Calculated properties

1. O3-NaScO<sub>2</sub>, -1.5% equibiaxial strain in (0001): PBE energy relative to the unstrained cell 5.643 meV/atom, mean in-plane stress, positive in tension -4.973 GPa
2. Ta<sub>4</sub>VN<sub>5</sub> (#187), -0.8% equibiaxial strain in (0001): MACE-MPA-0 (machine-learned potential) energy relative to the unstrained cell 3.004 meV/atom, mean in-plane stress, positive in tension -5.746 GPa
3. Li<sub>2</sub>Co<sub>3</sub>NbO<sub>8</sub> (#186), [11-20] axis strained by +2.4%, remaining dimensions unchanged: PBE energy relative to the unstrained cell 4.198 meV/atom, uniaxial stress, positive in tension 6.236 GPa
4. RbKHgO<sub>2</sub> (#107), [001] axis strained by +2.4%, remaining dimensions unchanged: PET-OMAD-S+D3(BJ) (machine-learned potential) energy relative to the unstrained cell 3.274 meV/atom, uniaxial stress, positive in tension 1.922 GPa
5. ordered Na<sub>0.5</sub>Li<sub>0.5</sub>S (#194), ε_[1-100] = +0.8%, uniaxial: PET-OMAD-S (machine-learned potential) energy relative to the unstrained cell 0.159 meV/atom, uniaxial stress, positive in tension 0.337 GPa
6. CdSnO<sub>3</sub> (#8), -1% equibiaxial strain in (100): MACE-MPA-0 (machine-learned potential) energy relative to the unstrained cell 2.580 meV/atom, mean in-plane stress, positive in tension -3.202 GPa
7. Ba<sub>2</sub>H<sub>6</sub>CoO<sub>6</sub> (#14), under biaxial strain of +3.6% in the (010) plane, other dimensions fixed: SevenNet-l3i5 (machine-learned potential) energy relative to the unstrained cell 5.383 meV/atom, mean in-plane stress, positive in tension 2.096 GPa
8. AlSbO4 (P3121), +3% biaxial strain in the (0001) plane: PET-OMAD-S (machine-learned potential) energy relative to the unstrained cell 3.348 meV/atom, mean in-plane stress, positive in tension 1.131 GPa
9. anatase (TiO<sub>2</sub>), +1.5% equibiaxial strain in (001): PBE energy relative to the unstrained cell 4.301 meV/atom, mean in-plane stress, positive in tension 3.961 GPa
10. ordered In<sub>0.5</sub>Al<sub>0.5</sub>Sb (#8), +1.5% equibiaxial strain in (010): PET-MAD-S 1.6 (machine-learned potential) energy relative to the unstrained cell 3.871 meV/atom, mean in-plane stress, positive in tension 1.299 GPa
11. Sc2NbVAl4Sb4 (C222), -0.8% biaxial strain in the (010) plane: MACE-MPA-0 (machine-learned potential) energy relative to the unstrained cell 1.396 meV/atom, mean in-plane stress, positive in tension -1.447 GPa
12. LiAsF<sub>6</sub> (#148), ε_[11-20] = -3%, uniaxial: LDA energy relative to the unstrained cell 1.778 meV/atom, uniaxial stress, positive in tension -1.890 GPa
13. CsKY<sub>2</sub>Cd<sub>2</sub>N<sub>4</sub> (#121), -0.8% equibiaxial strain in (001): PBEsol energy relative to the unstrained cell 1.514 meV/atom, mean in-plane stress, positive in tension -1.259 GPa
14. KLaSn<sub>2</sub>O<sub>6</sub> (#123), under biaxial strain of +2.4% in the (001) plane, other dimensions fixed: PBEsol energy relative to the unstrained cell 16.05 meV/atom, mean in-plane stress, positive in tension 7.819 GPa
15. TiTaGe<sub>2</sub>Si<sub>2</sub> (#22), sheared by +1.5% between the [010] and [001] axes: PET-OMat-S (machine-learned potential) energy relative to the unstrained cell 0.948 meV/atom, shear stress 1.302 GPa
16. CoF<sub>2</sub> (#136), -1.2% equibiaxial strain in (001): PET-OMat-S (machine-learned potential) energy relative to the unstrained cell 1.493 meV/atom, mean in-plane stress, positive in tension -1.668 GPa
17. ordered NiSe<sub>0.5</sub>S<sub>0.5</sub> (#187), ε_[1-100] = +2%, uniaxial: SevenNet-l3i5 (machine-learned potential) energy relative to the unstrained cell -0.064 meV/atom, uniaxial stress, positive in tension -0.177 GPa
18. InGaSSe (P-6m2), +1.5% biaxial strain in the (0001) plane: PBE+D3(BJ) energy relative to the unstrained cell 3.263 meV/atom, mean in-plane stress, positive in tension 1.345 GPa
19. monoclinic ZrMo<sub>2</sub>O<sub>8</sub> (#15), +1.5% equibiaxial strain in (010): PBE energy relative to the unstrained cell 2.963 meV/atom, mean in-plane stress, positive in tension 2.478 GPa
20. LaLuY2O6 (P3m1), -2.25% biaxial strain in the (0001) plane: PW91 (remark: doubtful: it includes the strain energy of another functional's geometry) energy relative to the unstrained cell 17.20 meV/atom
21. Ta<sub>5</sub>NbC<sub>6</sub> (#47), -1.5% equibiaxial strain in (001): PBEsol energy relative to the unstrained cell 11.71 meV/atom, mean in-plane stress, positive in tension -11.51 GPa
22. Cd<sub>4</sub>Zn<sub>2</sub>S<sub>3</sub>Se<sub>3</sub> (#156), +0.75% equibiaxial strain in (0001): PET-OMAD-S (machine-learned potential) energy relative to the unstrained cell 0.819 meV/atom, mean in-plane stress, positive in tension 0.699 GPa
23. Ge<sub>2</sub>Sn (#156), under biaxial strain of -2.25% in the (0001) plane, other dimensions fixed: PBE (remark: doubtful) energy relative to the unstrained cell 11.34 meV/atom
24. ScInO<sub>3</sub> (#148), +0.5% equibiaxial strain in (0001): PBEsol energy relative to the unstrained cell 0.568 meV/atom, mean in-plane stress, positive in tension 1.644 GPa